Compound; Space group; Case; Method; Remark; ⁷³Ge hyperfine principal value A1 (ordered by increasing magnitude) [MHz]; Intermediate-magnitude principal value of the ⁷³Ge hyperfine tensor [MHz]; Principal component of A(⁷³Ge) with the largest absolute value [MHz]
rutile GeO2; P42/mnm; Rh on Ge's site, charge 0, spin 1/2, about D2h symmetry, nucleus: Ge with 6 O at 1.88 to 1.91 Å, 3.44 Å from the atom with the most spin, mean of 4 alike; HSE06 hybrid DFT; the isotropic part lacks core polarization; 0.45; 0.56; 0.60
germanium (Ge); -; defect pair of aluminum at a substitutional site and sulfur at a substitutional site, at the measured lattice, charge 0, spin 1/2, about C3v symmetry, nucleus: Ge with 4 Ge at 2.45 Å, 6.1 Å from the atom with the most spin, mean of 6 alike; HSE06 hybrid DFT; "the cell is far too small for this state; sensitive to the k-mesh; the isotropic part lacks core polarization"; -16.1; -16.4; -17.5
zinc-blende Si0.5Ge0.5; -; substitutional zinc impurity at the silicon site, an ordered alloy, charge -1, spin 1/2, about Cs symmetry, nucleus: Ge with 3 Si at 2.38 to 2.41 Å and 1 Zn at 2.39 Å, 3.93 Å from the atom with the most spin, mean of 2 alike; HSE06 hybrid DFT; "probably depends on the cell's size; the isotropic part lacks core polarization"; -1.97; -2.18; -7.56